Simulation summary

Q: What does rev-vdW-DF2 give for an ordered monolayer of the silanetriol C11H24O3Si (O-H* + R-Si(OH)3 → O-Si(OH)2R* + H2O, R = undec-10-enyl) on 4H-SiC(0001), with one OH on each top Si atom (4.07 molecules per nm², 1 per cell) (remark: not checked against measurements; on the hexagonally stacked one of this polytype's two terraces; the silanes aren't cross-linked)?
A: The monolayer formation energy per molecule from the uncoated substrate and the vapor (negative values favorable) is -1.17 eV and the grafting energy per unit area from the vapour onto the ungrafted surface (negative = favourable) is -4.8 eV/nm².

Q: What does r2SCAN+rVV10 on rev-vdW-DF2 geometries give for an ordered monolayer of the sulfonic acid C6H6O3S (R-SO3H → RSO3* + H*, R = phenyl, H* on a surface anion) on adsorbate-free MgO(100) (3.79 molecules per nm², 2 per cell) (remark: not checked against measurements)?
A: The monolayer formation energy per molecule from the uncoated substrate and the vapor (negative values favorable) is -2.61 eV.

Q: What does optB88-vdW on rev-vdW-DF2 geometries give for an ordered monolayer of the thiol C6H6S (R-SH → RS* + ½ H2, R = phenyl) on bare (0001)-oriented titanium surface (3.85 molecules per nm², 2 per cell) (remark: not checked against measurements; r2SCAN+rVV10's magnetism here may be an artefact; a ring has leant over, and binds through its carbons; a packing with broken molecules is lower, so the layer may not last; without spin, though the layer may be magnetic)?
A: The monolayer formation energy per molecule from the uncoated substrate and the vapor (negative values favorable) is -4.06 eV.

Task: estimate the BEEF-vdW on rev-vdW-DF2 geometries result for an ordered monolayer of the phosphonic acid C8H19O3P (R-PO(OH)2 → RPO3* + H2, R = octyl) on bare (111)-oriented platinum surface (4.28 molecules per nm², 2 per cell) (remark: not checked against measurements).
Answer: monolayer formation energy per molecule from the uncoated substrate and the vapor (negative values favorable) 0.23 eV and surface work function prior to functionalisation 5.92 eV

Task: estimate the rev-vdW-DF2 result for an ordered monolayer of the sulfonic acid C4H10O3S (R-SO3H → RSO3* + H*, R = butyl, H* on a surface anion) on rutile SnO2, clean (110) surface (4.66 molecules per nm², 2 per cell) (remark: not checked against measurements; sensitive to the slab's thickness; not every molecule is bonded to the surface).
Answer: monolayer formation energy per molecule from the uncoated substrate and the vapor (negative values favorable) -2.33 eV and grafting energy per unit area from the vapour onto the ungrafted surface (negative = favourable) -10.9 eV/nm²

Task: estimate the r2SCAN+rVV10 on rev-vdW-DF2 geometries result for an ordered monolayer of the thiol C11H24S (R-SH → RS* + H*, R = undecyl, H* on a surface anion) on bare AlN(10-10) (2.59 molecules per nm², 2 per cell) (remark: not checked against measurements).
Answer: monolayer formation energy per molecule from the uncoated substrate and the vapor (negative values favorable) -4.02 eV

Q: What does optB88-vdW on rev-vdW-DF2 geometries give for an ordered monolayer of the alcohol C8H18O (R-OH → RO* + ½ H2, R = octyl) on bare Ta(110) (4.35 molecules per nm², 1 per cell) (remark: not checked against measurements)?
A: The monolayer formation energy per molecule from the uncoated substrate and the vapor (negative values favorable) is -3.08 eV.

Q: What does BEEF-vdW on rev-vdW-DF2 geometries give for an ordered monolayer of the carboxylic acid C7H6O2 (R-COOH → RCOO* + H*, R = phenyl, H* on a surface anion) on adsorbate-free GaN(10-10) (3.04 molecules per nm², 1 per cell) (remark: not checked against measurements)?
A: The monolayer formation energy per molecule from the uncoated substrate and the vapor (negative values favorable) is -3.44 eV.

Q: What does optB88-vdW on rev-vdW-DF2 geometries give for an ordered monolayer of the sulfonic acid C6H6O3S (R-SO3H → RSO3* + ½ H2, R = phenyl) on bare (111)-oriented gold surface (3.43 molecules per nm², 1 per cell) (remark: not checked against measurements; without the herringbone reconstruction)?
A: The monolayer formation energy per molecule from the uncoated substrate and the vapor (negative values favorable) is -0.48 eV.

Task: estimate the rev-vdW-DF2 result for an ordered monolayer of the amine C10H6F17N (R-NH2 → RNH2*, R = 1H,1H,2H,2H-perfluorodecyl) on bare (110)-oriented copper surface (3.72 molecules per nm², 2 per cell) (remark: not checked against measurements; a thicker slab binds a little more weakly).
Answer: monolayer formation energy per molecule from the uncoated substrate and the vapor (negative values favorable) -1.56 eV and grafting energy per unit area from the vapour onto the ungrafted surface (negative = favourable) -5.8 eV/nm²

Task: estimate the BEEF-vdW on rev-vdW-DF2 geometries result for an ordered monolayer of the sulfonic acid C8H18O3S (R-SO3H → RSO3* + H*, R = octyl, H* on a surface anion) on bare tetragonal SrTiO3(001), TiO2-ended (2.2 molecules per nm², 2 per cell) (remark: not checked against measurements).
Answer: monolayer formation energy per molecule from the uncoated substrate and the vapor (negative values favorable) -2.78 eV

Q: What does rev-vdW-DF2 give for an ordered monolayer of the carboxylic acid C7H6O2 (R-COOH → RCOO* + H*, R = phenyl, H* on a surface anion) on rutile TiO2, clean (110) surface (3.49 molecules per nm², 2 per cell) (remark: not checked against measurements; sensitive to the slab's thickness)?
A: The monolayer formation energy per molecule from the uncoated substrate and the vapor (negative values favorable) is -1.83 eV and the grafting energy per unit area from the vapour onto the ungrafted surface (negative = favourable) is -6.4 eV/nm².